According to PBEsol on HSE06 geometries, a vacancy–Al defect pair (Va$_\text{C}$–Al$_\text{C}$) in cubic diamond (carbon) (charge -1, spin 1, about D3d symmetry, nucleus: C with 4 C at 1.52 to 1.55 Å, 1.52 Å from the atom with the most spin, mean of 6 alike) has an isotropic ¹³C hyperfine coupling a of -3.31 MHz, an axial ¹³C hyperfine coupling b (A∥ = a + 2b) of 0.44 MHz and a net spin on the atom (in its Voronoi cell) of 0.001 electrons.

At the r²SCAN ΔSCF on r²SCAN+rVV10 geometries level, an S atom (in C6H17HfN2S; bonded to H and Hf; accepting an H bond from O) of the adsorbed product of the step O-Hf(NEtMe)3* + H2S → O-Hf(NEtMe)2(SH)* + HNEtMe (earlier: Hf(NEtMe)4 binds at O-H and loses NEtMe as HNEtMe) on (101) surface of α-cristobalite SiO$_2$ with a single-silanol density of 4.9 nm⁻² (adsorbed at a surface density of 0.61 × 10¹⁴ per cm²) (remark: its lab check passed, but had no case like this; the product may have lower forms) shows a core-level S 2p3/2 binding energy (from the vacuum level of the adsorbate-free surface, calibrated to one measured line) of 167.50 eV.